First-principles data

53.2In2O3·27Ga2O3·19.8GeO2 glass by r2SCAN+rVV10 (remark: a learned potential made the glass) => mean Born charge of Ga 2.99 e, mean Born charge of Ge 3.47 e, mean Born charge of In 3.27 e, mean Born charge of O -2.06 e
amorphous Si11Se89 by r2SCAN+rVV10 (remark: a learned potential made the glass) => mean Born charge of Se -0.28 e, mean Born charge of Si 2.28 e
Si0.61La0.39O1.313N0.328 glass by r2SCAN+rVV10 (remark: a learned potential made the glass) => mean Born charge of La 4.02 e, mean Born charge of N -2.38 e, mean Born charge of O -2.07 e, mean Born charge of Si 3.17 e
57.8Ta2O5·14.7Bi2O3·27.6SiO2 glass by r2SCAN+rVV10 (remark: a learned potential made the glass) => mean Born charge of Bi 4.16 e, mean Born charge of O -2.40 e, mean Born charge of Si 4.00 e, mean Born charge of Ta 6.08 e
Si43C21N27H9 glass (mass density 2.811 g cm⁻³) by r2SCAN+rVV10 (remark: a learned potential made the glass) => mean Born charge of C -2.35 e, mean Born charge of H -0.15 e, mean Born charge of N -2.73 e, mean Born charge of Si 2.94 e
52.3ZnO·34.1SiO2·13.6Ga2O3 glass by r2SCAN+rVV10 (remark: a learned potential made the glass) => mean Born charge of Ga 2.82 e, mean Born charge of O -1.82 e, mean Born charge of Si 3.21 e, mean Born charge of Zn 2.06 e
Si0.95B0.05O1.83N0.096 glass by r2SCAN+rVV10 (remark: a learned potential made the glass; the cells have voids) => mean Born charge of B 2.21 e, mean Born charge of N -1.85 e, mean Born charge of O -1.61 e, mean Born charge of Si 3.18 e
57.1ZnO·22.1Al2O3·20.7Ga2O3 glass by r2SCAN+rVV10 (remark: a learned potential made the glass) => mean Born charge of Al 2.72 e, mean Born charge of Ga 2.84 e, mean Born charge of O -1.92 e, mean Born charge of Zn 2.07 e
40.7In2O3·22Al2O3·37.4SnO2 glass by r2SCAN+rVV10 (remark: a learned potential made the glass) => mean Born charge of Al 2.86 e, mean Born charge of In 3.28 e, mean Born charge of O -2.06 e, mean Born charge of Sn 3.97 e
57.5CaO-27.7Al2O3-7.9SiO2-6.9MgO glass (mol%) by r2SCAN+rVV10 (remark: a learned potential made the glass) => mean Born charge of Al 2.50 e, mean Born charge of Ca 2.32 e, mean Born charge of Mg 1.98 e, mean Born charge of O -1.89 e, mean Born charge of Si 2.88 e
amorphous Hf82Zr10La8 oxide by r2SCAN+rVV10 (remark: a learned potential made the glass) => mean Born charge of Hf 4.97 e, mean Born charge of La 4.35 e, mean Born charge of O -2.52 e, mean Born charge of Zr 5.09 e
In20Ge20Te60 glass by r2SCAN+rVV10 (remark: a learned potential made the glass) => mean Born charge of Ge 2.19 e, mean Born charge of In 2.96 e, mean Born charge of Te -1.72 e
64.5SiO2-35.5Na2O glass (mol%) by r2SCAN+rVV10 (remark: a learned potential made the glass; the cells have voids) => mean Born charge of Na 1.04 e, mean Born charge of O -1.58 e, mean Born charge of Si 2.87 e
amorphous La50Nb19Si17Bi14 oxide by r2SCAN+rVV10 (remark: a learned potential made the glass) => mean Born charge of Bi 3.73 e, mean Born charge of La 4.23 e, mean Born charge of Nb 5.27 e, mean Born charge of O -2.36 e, mean Born charge of Si 3.27 e
HfO0.878N0.748 glass by r2SCAN+rVV10 (remark: a learned potential made the glass) => mean Born charge of Hf 4.85 e, mean Born charge of N -3.31 e, mean Born charge of O -2.70 e
amorphous Ge25Se38Te37 by r2SCAN+rVV10 (remark: a learned potential made the glass) => mean Born charge of Ge 2.32 e, mean Born charge of Se -1.41 e, mean Born charge of Te -0.14 e
Si76H24 glass (mass density 2.129 g cm⁻³) by r2SCAN+rVV10 (remark: a learned potential made the glass) => mean Born charge of H -0.66 e, mean Born charge of Si 0.21 e
74SnO2·26ZnO glass by r2SCAN+rVV10 (remark: a learned potential made the glass) => mean Born charge of O -2.07 e, mean Born charge of Sn 4.07 e, mean Born charge of Zn 2.28 e
amorphous Si87Al13 oxynitride with 76% N by r2SCAN+rVV10 (remark: a learned potential made the glass) => mean Born charge of Al 2.75 e, mean Born charge of N -2.37 e, mean Born charge of O -2.00 e, mean Born charge of Si 3.27 e
37In2O3·54.8SnO2·8.2SiO2 glass by r2SCAN+rVV10 (remark: a learned potential made the glass) => mean Born charge of In 3.34 e, mean Born charge of O -2.09 e, mean Born charge of Si 3.34 e, mean Born charge of Sn 4.03 e
Si50N50 glass (at.%, mass density 3.029 g cm⁻³) by r2SCAN+rVV10 (remark: a learned potential made the glass) => mean Born charge of N -2.78 e, mean Born charge of Si 2.78 e
75.1HfO2·15.6Al2O3·9.2SiO2 glass by r2SCAN+rVV10 (remark: a learned potential made the glass) => mean Born charge of Al 3.02 e, mean Born charge of Hf 4.84 e, mean Born charge of O -2.27 e, mean Born charge of Si 3.45 e
amorphous Al50Si50 oxynitride with 10% N by r2SCAN+rVV10 (remark: a learned potential made the glass) => mean Born charge of Al 2.75 e, mean Born charge of N -2.05 e, mean Born charge of O -1.74 e, mean Born charge of Si 3.18 e
amorphous Lu48Zr45Ta7 oxide by r2SCAN+rVV10 (remark: a learned potential made the glass) => mean Born charge of Lu 3.73 e, mean Born charge of O -2.47 e, mean Born charge of Ta 5.73 e, mean Born charge of Zr 4.97 e
37B2O3·63SiO2 glass by r2SCAN+rVV10 (remark: a learned potential made the glass) => mean Born charge of B 2.19 e, mean Born charge of O -1.54 e, mean Born charge of Si 3.23 e
Si0.89B0.11O1.667N0.185 glass by r2SCAN+rVV10 (remark: a learned potential made the glass; the cells have voids) => mean Born charge of B 2.21 e, mean Born charge of N -1.92 e, mean Born charge of O -1.66 e, mean Born charge of Si 3.21 e
71.7SiO2·21.4TiO2·7Li2O glass by r2SCAN+rVV10 (remark: a learned potential made the glass) => mean Born charge of Li 1.10 e, mean Born charge of O -1.78 e, mean Born charge of Si 3.40 e, mean Born charge of Ti 3.96 e
39.9Ta2O5·50.3HfO2·9.8SiO2 glass by r2SCAN+rVV10 (remark: a learned potential made the glass) => mean Born charge of Hf 5.15 e, mean Born charge of O -2.43 e, mean Born charge of Si 3.74 e, mean Born charge of Ta 5.98 e
Al0.61Mg0.23B0.16O0.594N0.527 glass by r2SCAN+rVV10 (remark: a learned potential made the glass) => mean Born charge of Al 2.60 e, mean Born charge of B 1.84 e, mean Born charge of Mg 2.03 e, mean Born charge of N -2.23 e, mean Born charge of O -1.96 e
34.1B2O3·48.5SiO2·17.4P2O5 glass by r2SCAN+rVV10 (remark: a learned potential made the glass; the cells have voids) => mean Born charge of B 2.38 e, mean Born charge of O -1.54 e, mean Born charge of P 3.45 e, mean Born charge of Si 3.33 e
54.6Al2O3·31.9TiO2·13.4La2O3 glass by r2SCAN+rVV10 (remark: a learned potential made the glass) => mean Born charge of Al 2.86 e, mean Born charge of La 4.08 e, mean Born charge of O -2.06 e, mean Born charge of Ti 4.05 e
60In2O3·20.8ZnO·19.2GeO2 glass by r2SCAN+rVV10 (remark: a learned potential made the glass) => mean Born charge of Ge 3.36 e, mean Born charge of In 3.24 e, mean Born charge of O -2.09 e, mean Born charge of Zn 2.19 e